Calculated properties

rSCAN gives BeCd<sub>3</sub>S<sub>4</sub> (I-42m) (+2% axial strain along [110] at fixed cross-section) a calculated lowest direct band-gap energy E<sub>dir</sub> of 1.979 eV. MACE-MPA-0 (machine-learned potential) predicts that TiSiC2 (P63mc) (-1.5% uniaxial strain along [11-20]) has a V/N of 12 Å³ per atom. GLLB-SC gives Br<sub>2</sub>HfSe (R3m) (remark: doubtful) an electron effective mass of 2.84 mₑ. vdW-DF3-opt1 gives H<sub>6</sub>Mg<sub>2</sub>Ru (Fm-3m) (-2% axial strain in the [111] direction) a calculated lowest direct band-gap energy E<sub>dir</sub> of 3.111 eV. r2SCAN meta-GGA predicts that ordered Cd<sub>0.4</sub>Zn<sub>0.6</sub>Se<sub>0.2</sub>S<sub>0.2</sub>Te<sub>0.6</sub> (Cm) (Cm atomic arrangement with 67% mixed pairs) has a unit-cell parameter a of 35.25 Å, a length of lattice vector b of 4.288 Å, a cell parameter along the c axis of 7.417 Å, a ρ of 5.432 g/cc, an average nearest-neighbor distance ⟨d<sub>NN</sub>⟩ of 2.566 Å and a lattice angle β of the conventional cell of 94.10 deg. HSE06 hybrid DFT gives NaLiCa2Cl6 (R3) a V/N of 25 Å³ per atom. DFT (PBEsol) gives ordered Cs<sub>0.5</sub>Na<sub>0.5</sub>BiTi<sub>2</sub>O<sub>6</sub> (Amm2) (-1.5% (001) biaxial strain) an electron effective mass of 0.52 mₑ. HSE06 hybrid DFT predicts that Ag4SnGeSe2Te4 (Cm) has a calculated bandgap of 0.5 eV. PET-OMat-S (machine-learned potential) gives Au<sub>2</sub>CoCuSn<sub>4</sub> (P3m1) a compression modulus of 83 GPa. DFT (PBEsol) gives K2PdS2 (Immm) a compression modulus of 37 GPa. When unstrained HgO (Pnma) is measured, the band gap is 2.2 eV. HSE06+D3 gives montroydite (HgO) (Pnma) (-2.4% (010) biaxial strain) a calculated bandgap of 2.8 eV. HSE06+D3 gives C<sub>10</sub>H<sub>12</sub>N<sub>2</sub>O<sub>8</sub>S<sub>2</sub> (P-1) (-1% (001) biaxial strain) a unit-cell parameter a of 6.668 Å, a length of lattice vector b of 6.968 Å, a cell parameter along the c axis of 8.004 Å, a ρ of 1.686 g/cc, an average nearest-neighbor distance ⟨d<sub>NN</sub>⟩ of 1.179 Å and a shortest bond length from H to its first coordination sphere of 1.037 Å. DFT (PBEsol) predicts that CdMg<sub>2</sub>SnTe<sub>4</sub> (C2/m) has an avg. NN distance at the Te site (6 neighbors) of 3.020 Å. r2SCAN meta-GGA gives MgPb<sub>2</sub>Se<sub>5</sub>Sn<sub>2</sub> (R3m) (same cell size and shape as MgPb<sub>2</sub>Sn<sub>2</sub>S<sub>5</sub>) an average nearest-neighbor distance ⟨d<sub>NN</sub>⟩ of 2.848 Å and an avg. NN distance at the Se site (6 neighbors) of 2.889 Å. r2SCAN meta-GGA predicts that As<sub>2</sub>CsS<sub>7</sub>V (C2) has a largest single-site spin moment (m<sub>max</sub>) of 1.814 μB. HSE06 hybrid DFT gives Cs<sub>2</sub>I<sub>6</sub>LiY (Fm-3m) (+2% axial strain in the [110] direction) a calculated bandgap of 4.0 eV. v2-sregTM gives NiPSbZr<sub>2</sub> (P6<sub>3</sub>/mmc) (+3.6% (0001) biaxial strain) a DOS near E<sub>F</sub> (about ±0.2 eV) of 0.428 states/eV per atom. BLYP gives AuCuIn<sub>2</sub>Si<sub>4</sub> (P3m1) (remark: doubtful) a DOS near E<sub>F</sub> (about ±0.2 eV) of 0.440 states/eV per atom. r2SCAN+SOC gives Hf4MnFe3 (P4/mmm) (at 8 GPa) a calculated bandgap of 0.0 eV. r2SCAN-L predicts that AgCl<sub>4</sub>Li<sub>3</sub> (R3m) has an electron effective mass of 0.78 mₑ. HSE06 hybrid DFT predicts that vacancy-ordered double perovskite Br<sub>6</sub>Rb<sub>2</sub>Se has an electron effective mass of 0.41 mₑ. DFT (PBEsol) predicts that Al<sub>2</sub>Mn<sub>3</sub>PdZr<sub>2</sub> (P3m1) has a net magnetic moment μ of 0.9 μB/atom. DFT-LDA gives CHf<sub>2</sub>Se MAX phase (+0.8% (0001) biaxial strain) a DOS near E<sub>F</sub> (about ±0.2 eV) of 0.177 states/eV per atom. PET-MAD-S 1.6 (machine-learned potential) predicts that PbCdSe2 (I-42d) has a formation energy of -0.6 eV/atom.